When an interfacial In dangling bond backed by two P and one O, with F added, in HfO2 on In-terminated InP(001) (1.0 Å from interface 2 on the InP side, bottom cation-terminated InP(001) surface in contact with HfO2) is calculated with HSE06 (remark: one site in one model; the site was built around H, so may be tight; a lower structure may be missing; not checked against measurements), the binding energy (positive if bound) relative to interstitial F 7.3 Å into the InP (Fermi level at the CBM of InP) is 0.74 eV.